According to r2SCAN meta-GGA, LiTiAl2 (P4/mmm) has an energy of formation of -0.30 eV/atom.

At the r2SCAN meta-GGA level, full-Heusler Rh2HfIn shows an energy of formation of -0.85 eV/atom.

At the r2SCAN+U level, Mn2TcO4 (Imma) shows an energy of formation of -1.91 eV/atom.

According to r2SCAN meta-GGA, monoclinic Mn2Sc7S10 (#12) has an energy of formation of -1.94 eV/atom.

At the r2SCAN+U level, K2NiF4-type Sr2CoO4 shows an energy of formation of -2.27 eV/atom.

According to r2SCAN+rVV10, tetragonal CsPdPS4 (#140) has an energy of formation of -0.74 eV/atom.

According to DFT (PBEsol), trigonal ScTiTe2 (#164) has an energy of formation of -0.92 eV/atom.

At the HSE06 hybrid DFT level, β-Li3TaO4 (#15) shows an energy of formation of -2.58 eV/atom.

According to r2SCAN+rVV10, monoclinic Y(OH)2Cl (#11) has an energy of formation of -2.36 eV/atom.

According to r2SCAN+U, monoclinic CrO2 (#12) has an energy of formation of -2.02 eV/atom. Measurements on CrO2 (P42/mnm) find a formation enthalpy of -598 kJ/mol (298 K).

According to r2SCAN meta-GGA, cubic Si (#229) has an energy of formation of 0.27 eV/atom.

According to r2SCAN meta-GGA, B2 VRu (Pm-3m) (no spin) has an energy of formation of -0.28 eV/atom.

At the DFT (PBE) level, orthorhombic Rb3AgTe2 (#72) shows an energy of formation of -0.78 eV/atom.

At the r2SCAN+rVV10 level, RbPbBr3 (Pna21) shows an energy of formation of -1.41 eV/atom.

At the r2SCAN+U level, monoclinic Ca2FeO4 (#14) shows an energy of formation of -2.54 eV/atom.

According to DFT (PBE), Gd2CCl2 (P-3m1) has an energy of formation of -1.50 eV/atom.

At the r2SCAN meta-GGA level, Ti2Co4SnSi (R-3m) shows an energy of formation of -0.51 eV/atom.

At the HSEsol level, orthorhombic ZnAlSbTe (#25) shows an energy of formation of -0.37 eV/atom.

At the DFT (PBE) level, orthorhombic BaIBr (#62) shows an energy of formation of -2.06 eV/atom.

At the r2SCAN+U+rVV10 level, monoclinic FeI3 (#12) shows an energy of formation of -0.21 eV/atom.

At the r2SCAN meta-GGA level, trigonal TiVCP (#164) shows an energy of formation of -0.97 eV/atom.

At the r2SCAN meta-GGA level, NaBiTi2O6 (R-3) shows an energy of formation of -2.62 eV/atom.

At the DFT (PBE) level, Ta3GeC (I4/mcm) shows an energy of formation of -0.24 eV/atom.

At the r2SCAN+rVV10 level, trigonal BaPb2Cl6 (#164) shows an energy of formation of -1.95 eV/atom.

At the r2SCAN meta-GGA level, tetragonal Ti5AlSb2 (#140) shows an energy of formation of -0.57 eV/atom.

At the r2SCAN+D4 level, hexagonal HgO shows an energy of formation of -0.43 eV/atom. When it is measured, the formation enthalpy is -89.54 kJ/mol (red hexagonal).

At the r2SCAN+rVV10 level, tetragonal Ag2BeBr4 (#121) shows an energy of formation of -0.70 eV/atom.

At the r2SCAN+rVV10 level, hexagonal Zr2Ti3PtSb3 (#193) shows an energy of formation of -0.72 eV/atom.

According to r2SCAN+rVV10, tetragonal Li3TaS4 (#121) has an energy of formation of -1.34 eV/atom.

According to r2SCAN meta-GGA, BaRuOsO6 (P-6c2) has an energy of formation of -1.68 eV/atom.

According to r2SCAN meta-GGA, hexagonal Ta3RhC2 (#194) has an energy of formation of -0.61 eV/atom.

At the r2SCAN+D4 level, monoclinic C12N8S2 (#12) shows an energy of formation of 0.43 eV/atom.